Simulation summary

At the OFR2 level, Au6In (space group #148) (P = 5 GPa) shows an electronic density of states near the Fermi level (within about 0.2 eV) of 0.319 states/eV per atom.
According to revTPSS, Hg3Ni4Si (space group #123) (P = 9 GPa) has an electronic density of states near the Fermi level (within about 0.2 eV) of 0.439 states/eV per atom.
According to HSE06+D3(BJ), Pd3SeS3Te2 (space group #156) (fixed Pt3SeS3Te2 cell) has an electronic density of states near the Fermi level (within about 0.2 eV) of 0.278 states/eV per atom.
According to r²SCAN+rVV10, B19 VPt (space group #51) has an electronic density of states near the Fermi level (within about 0.2 eV) of 0.965 states/eV per atom and an average v_F of 3.255 10⁵ m/s.
According to rev-vdW-DF2, SrMg2Ag2 (space group #139) has an electronic density of states near the Fermi level (within about 0.2 eV) of 0.545 states/eV per atom.
According to GAM, Nb4VCo5 (space group #123) has an electronic density of states near the Fermi level (within about 0.2 eV) of 1.280 states/eV per atom.
According to AM05, TaCu2Al5 (space group #139) has an electronic density of states near the Fermi level (within about 0.2 eV) of 0.383 states/eV per atom.
According to DFT-PBEsol, Ir2AgZn5 (space group #139) (-1% [100] uniaxial strain) has an electronic density of states near the Fermi level (within about 0.2 eV) of 0.361 states/eV per atom, an E_strain of 0.901 meV per atom and a uniaxial normal stress (compression negative) of -2.114 GPa.